H loss from SiH3CH3* to give SiH2CH3* and H* on the Si-terminated (10-12) facet of TaSi2 already carrying 11.8 Si adatoms per nm², 1.53 nm² cell
functional: rev-vdW-DF2
Si-H distance in the transition state (breaking bond): 1.75 Å
magnitude of the transition state's imaginary frequency (rigid slab): 366 cm-1
net Bader charge on the adsorbate in the transition state: -0.15 e
zero-point correction to the forward barrier: -0.09 eV

monoclinic ZrO2 (P2_1/c), Cl substituting for O paired with Sr substituting for Zr, charge -2, spin 1/2, on the O site with 3 Zr at a mean 2.09 Å, about C1 symmetry, nucleus: Zr with 7 O at 2.06 to 2.30 Å, 3.09 Å from the atom with the most spin
functional: r²SCAN on HSE06 geometries
remark: hardly checked against measurements for such a metal; the orbital term is left out, and may be large; the isotropic part lacks core polarization; in a test radical the isotropic part was over 25% off the all-electron value
axial ⁹¹Zr hyperfine coupling b (A∥ = a + 2b): -7.08 MHz